Simulation summary

bare TiN(100) versus amorphous SiO2 with 4.1 OH per nm², initial uptake of bis(cyclopentadienyl)ruthenium after the inhibitor acetylacetone (enol) (100 Pa; a layer with a one-molecule gap in each cell wherever it stays), precursor at 10 Pa
functional: transition-state theory on rev-vdW-DF2//r²SCAN+rVV10 (no better than guessing on published processes)
remark: this method missed its lab check on sticking probabilities; first steps on ideal surfaces, not a film's selectivity; one patch of a glass that a learned potential made; the limits are for a further step that takes 1 s or no time; the slab has a lower form; this approach missed its lab check on selectivity; uptake on TiN(100) may be too low
log₁₀ of uptake rate on TiN(100) over SiO2 (lower limit, 150 °C): -17.4
log₁₀ of uptake rate on TiN(100) over SiO2 (lower limit, 250 °C): -17.3
log₁₀ of uptake rate on TiN(100) over SiO2 (lower limit, 350 °C): -17.1
upper estimate of the log10 relative uptake rate, TiN (100) versus SiO2, at 150 °C: -9.2
upper estimate of the log10 relative uptake rate, TiN (100) versus SiO2, at 250 °C: -8.2
upper estimate of the log10 relative uptake rate, TiN (100) versus SiO2, at 350 °C: -7.5